{"compound": "3C-SiC", "space_group": "F-43m", "system": "Rh on Si's site, net spin 0 μB at charge +1 and 1 μB at charge 0", "method": "DD-r2SCAN", "remark": "such values missed their lab check", "vertical optical emission energy, conduction band to defect, charge +1 before capture [eV]": 0.47, "vertical electron photoionization energy of the defect in charge state 0 [eV]": 1.08, "classical (Franck-Condon) emission energy for radiative hole capture at charge 0 [eV]": 1.52, "vertical photoionisation energy for hole release from charge state +1 [eV]": 2.13}
{"compound": "rutile TiO₂", "system": "Co substituting for Ti (Co_Ti), total magnetic moment 4 μB for q = -1 and 3 μB for q = -2", "method": "r2SCAN meta-GGA", "remark": "the spin is unsure; a lower electronic state was found; depends on the cell's size; such energies were too low in their lab check", "vertical optical emission energy, conduction band to defect, charge -1 before capture [eV]": 0.76, "vertical electron photoionization energy of the defect in charge state -2 [eV]": 1.94}
{"compound": "tetragonal rutile SnO₂", "system": "Cu substituting for Sn (Cu_Sn), total magnetic moment 3 μB for q = 0 and 2 μB for q = -1", "method": "DD-r2SCAN", "remark": "the spin is unsure; such values missed their lab check", "vertical optical emission energy, conduction band to defect, charge 0 before capture [eV]": 1.34, "vertical electron photoionization energy of the defect in charge state -1 [eV]": 3.66, "classical (Franck-Condon) emission energy for radiative hole capture at charge -1 [eV]": 0.33, "vertical photoionisation energy for hole release from charge state 0 [eV]": 2.64}
{"compound": "C", "space_group": "Fd-3m", "system": "Sn on C's site next to a vacancy of C, net spin 1 μB at charge -1 and 0 μB at charge -2", "method": "HISS", "remark": "such values missed their lab check", "vertical optical emission energy, conduction band to defect, charge -1 before capture [eV]": 2.67, "vertical electron photoionization energy of the defect in charge state -2 [eV]": 2.75, "classical (Franck-Condon) emission energy for radiative hole capture at charge -2 [eV]": 3.27, "vertical photoionisation energy for hole release from charge state -1 [eV]": 3.35}
{"compound": "w-AlN", "system": "Os substituting for Al (Os_Al), total magnetic moment 1 μB for q = +2 and 0 μB for q = +1", "method": "DD-r2SCAN", "remark": "such values missed their lab check", "vertical optical emission energy, conduction band to defect, charge +2 before capture [eV]": 4.12, "vertical electron photoionization energy of the defect in charge state +1 [eV]": 5.51, "classical (Franck-Condon) emission energy for radiative hole capture at charge +1 [eV]": 1.14, "vertical photoionisation energy for hole release from charge state +2 [eV]": 2.53}
{"compound": "wurtzite GaN", "space_group": "P6₃mc", "system": "Mg–Cd defect pair (Mg_Ga–Cd_Ga), total magnetic moment 2 μB for q = 0 and 1 μB for q = -1", "method": "HISS", "remark": "such values missed their lab check", "vertical optical emission energy, conduction band to defect, charge 0 before capture [eV]": 2.86, "vertical electron photoionization energy of the defect in charge state -1 [eV]": 3.93, "classical (Franck-Condon) emission energy for radiative hole capture at charge -1 [eV]": 0.13, "vertical photoionisation energy for hole release from charge state 0 [eV]": 1.19}
{"compound": "Ga1 In1 O4 Zn1", "space_group": "P2/m", "system": "W–Sn defect pair (W_In–Sn_Ga), ordered-cation cell, In site, coordination number 6 (O), d_avg = 2.19 Å, M = 1 μB (q = +3), M = 2 μB (q = +2)", "method": "HISS", "remark": "the same atoms are lower as another defect; the pair isn't bound at some charges; such values missed their lab check", "vertical optical emission energy, conduction band to defect, charge +3 before capture [eV]": 0.19, "vertical electron photoionization energy of the defect in charge state +2 [eV]": 2.36, "classical (Franck-Condon) emission energy for radiative hole capture at charge +2 [eV]": 1.69, "vertical photoionisation energy for hole release from charge state +3 [eV]": 3.85}
{"compound": "baddeleyite-type HfO₂", "system": "H–vacancy defect pair (Hᵢ–v_Hf), total magnetic moment 1 μB for q = -2 and 0 μB for q = -3", "method": "DD-r2SCAN", "remark": "one charge is never the lowest (negative U); such values missed their lab check", "vertical optical emission energy, conduction band to defect, charge -2 before capture [eV]": 2.78, "vertical electron photoionization energy of the defect in charge state -3 [eV]": 5.86}